Q: What does r2SCAN on r2SCAN+rVV10 geometries give for a surface Hf atom (bonded to 6 O, and to N of the adsorbate; 3.2 Å below the adsorbate-free surface's top heavy atom) beside intact adsorbed NH3 on am-HfO2 with a surface OH concentration of 6.7 per nm² (adsorption density 0.84 nm⁻²) (remark: one small patch, and a learned potential made the glass)?
A: The Bader charge on Hf in the ground state is 2.62 e and the Q_Bader of Hf (final state, incl. core-hole charge) is 2.76 e.